Simulation summary

We ran r2SCAN+rVV10 on a neutral Sn atom on Ge's site in clean strained Ge(001)-(2×1), ε∥ = −3.0% (lateral cell area of 1.20 nm²) and found that its mean length of the Sn atom's bonds to the host (in the top atomic layer) is 2.71 Å, its mean length of the Sn atom's bonds to the host (in the second atomic layer) is 2.63 Å, its mean length of the Sn atom's bonds to the host (in the third atomic layer (between the dimer rows)) is 2.59 Å, its mean length of the Sn atom's bonds to the host (in the fourth atomic layer (between the dimer rows)) is 2.58 Å, its mean length of the Sn atom's bonds to the host (in the sixth atomic layer) is 2.56 Å and its mean length of the Sn atom's bonds to the host (in the ninth atomic layer) is 2.55 Å.